Task: estimate the r²SCAN result for MoN in P6_3/mmc (+3% shear strain between [0001] and [11-20]).
Answer: average nearest-neighbor distance 2.129 angstrom, shortest N–neighbor distance in the first coordination shell 2.111 angstrom and longest N–X distance (X = first-shell neighbor) 2.241 angstrom

Q: What does SG4 give for GaAg2Au2 in C2/c?
A: The volume is 16.5 Å3/atom.

Q: What does LAK give for CaPt2GaPb in P4/nmm (-1.6% biaxial strain in the (001) plane)?
A: The density of electronic states g(E) within roughly 0.2 eV on either side of the Fermi level is 0.445 states/eV per atom.

Task: estimate the PBEsol result for CaAgGa3 in I4mm (on the lattice of BaAgGa3).
Answer: density of electronic states g(E) within roughly 0.2 eV on either side of the Fermi level 0.384 states/eV per atom

Task: estimate the PBEsol+DMFT result for CaNiSi2 in P63/mmc.
Answer: maximum PM-phase persistent d-shell moment 0.001 μ_B, largest instantaneous d-electron local moment 0.934 μ_B and quasiparticle mass enhancement factor m*/m_b 1.041

Q: What does r²SCAN give for ZnCaO2 in Pmmn (remark: doubtful: it includes the strain energy of another functional's geometry)?
A: The ΔH_f is -2.36 eV atom⁻¹.

Task: estimate the SevenNet-l3i5 (machine-learned potential) result for Ru2LaKO6 in P4/mmm.
Answer: volume 12.7 Å3/atom

Task: estimate the PBEsol+U result for Ta2NiO6 in Cmmm (remark: not the ground state; doubtful: it includes the strain energy of another functional's geometry).
Answer: ΔE vs. P42/mnm order 49.59 meV/atom

Q: What does HISS give for Hg3BeS2Te2 in R3m?
A: The volume is 26.7 Å3/atom.

Q: What does EV93 give for AlCu5Ni6 in Immm (+2% uniaxial strain along [010])?
A: The calculated band gap is 0.00 eV.

Q: What does PBEsol give for CuIn3O in P4/mbm?
A: The volume is 19.0 Å3/atom.

Task: estimate the MACE-MPA-0 (machine-learned potential) result for YTiNO2 in I212121.
Answer: G_H 84.54 GPa, polycrystalline Young's modulus (Hill) 220.7 GPa, Hill-averaged Poisson ratio 0.305, longitudinal sound speed in the polycrystalline material 7.679 km/s, transverse wave speed c_T in a polycrystalline solid 4.066 km/s and Debye temperature derived from elastic moduli 593.1 K